DFT results

NbRh in P4/mmm, (101) surface; r²SCAN (remark: on (101)); dissociative adsorption barrier of gas-phase H₂O (r2SCAN): 0.00 eV
orthorhombic Zr₄CN in Imma, (110) surface; r²SCAN (remark: on (110), with the saddle 0.73 eV below the gas); dissociative adsorption barrier of gas-phase H₂O (r2SCAN): 0.00 eV
monoclinic Hf₂Zr₂N₃ in C2/m, (001) surface; r²SCAN (remark: on (001), with the saddle 1.03 eV below the gas); dissociative adsorption barrier of gas-phase H₂O (r2SCAN): 0.00 eV
orthorhombic Er₃Co₂Ga₉ in Immm, (001) surface; r²SCAN (remark: on (001), with the saddle 0.53 eV below the gas); dissociative adsorption barrier of gas-phase H₂O (r2SCAN): 0.00 eV